| crystal | space group | system | theory | remark | conduction band minimum below the vacuum level [eV] |
|---|---|---|---|---|---|
| CuAlSe2 | P42/m | (101) surface, 8.3 Å film | r2SCAN | - | 3.60 |
| KSrRhH6 | F-43m | (110) surface, 5.4 Å film | r2SCAN+D3(BJ)-ATM | - | 1.26 |
| BiAlO3(100) surface | No. 62 | 5.4 Å film | BEEF-vdW | - | 2.46 |
| SrAsH(110) surface | No. 11 | 9.5 Å film | r2SCAN | - | 2.50 |
| CsTaSBr4 | C2 | (100) surface, 16.9 Å film | SCAN+rVV10 | - | 4.56 |
| CsScCdBr6(11-20) surface | No. 149 | 3.5 Å film | PBEsol | - | 3.25 |
| SnInS2Br | P21/m | sheet, 1 layer | rev-vdW-DF2 | - | 4.62 |
| Pb5CdS6(10-10) surface | No. 164 | 3.6 Å film | PBEsol | - | 3.68 |
| SrCoSeO6(11-20) surface | No. 149 | 4.9 Å film | PBEsol | - | 5.55 |
| Rb2MgCl2I2(100) surface | No. 139 | 7.6 Å film | PBEsol | - | 2.14 |
| HfSHBr | - | Nb at the Hf position (NbHf) in a sheet, 1 in 9 | HSE06 | doubtful | 4.81 |
| CdZn3Se2Te2(11-20) surface | No. 156 | 4.2 Å film | rMS-RPBEl | - | 2.93 |
| Ra2Sn(111) surface | No. 225 | 9.8 Å film | SCAN+rVV10 | - | 2.16 |
| GaAlSe3 | - | Ge at the Ga position (GeGa) in a sheet, 1 in 6 | WC | doubtful | 4.88 |
| BeCdHgS3(11-20) surface | No. 156 | 5.8 Å film | HSE06 | - | 3.74 |
| ordered In0.2Al0.8N(100) surface | No. 82 | 10.6 Å film | MGGAC | - | 4.74 |
| In3PSb2(010) surface | No. 8 | 6.7 Å film | HSE06 | - | 4.21 |
| CaBi2O4(010) surface | No. 43 | 11.9 Å film | PBEsol | - | 1.99 |
| CuGa2AsTe2(100) surface | No. 119 | 10.4 Å film | HSE12s | - | 3.99 |
| Cs5CuBi2(11-20) surface | No. 166 | 9.7 Å film | HSE06 | - | 2.01 |
| LiYI4 | P2/m | sheet, 2 layers | HSE06+D3 | - | 3.77 |
| arsenopyrite-type FeAsSe(010) surface | - | 5.8 Å film | HSE06 | - | 4.31 |
| SbSeCl | - | sheet | HISS+SOC | doubtful | 4.47 |
| ScAuSnS2Se(010) surface | No. 63 | 21.0 Å film | PBEsol | - | 4.15 |
| CsPb2Cl5(100) surface | No. 71 | 10.8 Å film | r2SCAN | - | 2.80 |
| ordered In0.5Al0.5P(110) surface | No. 122 | 4.0 Å film | WC | - | 3.60 |
| Ge2HfTiO6(11-20) surface | No. 160 | 8.4 Å film | r2SCAN | - | 2.72 |
| RbSrCl2Br | P4/mbm | (100) surface, 11.4 Å film | PBEsol | - | 2.26 |
| CuB2C8N8 | - | two-dimensional structure | PBEsol | - | 7.79 |
| SrInP | Pnma | (100) surface, 3.7 Å film | LDA | - | 3.19 |
| CsNa2F3(010) surface | No. 71 | 9.1 Å film | HSE12s | - | 0.81 |
| Hf2ZrSn2S10 | Cm | sheet, 1 layer | LDA | - | 6.08 |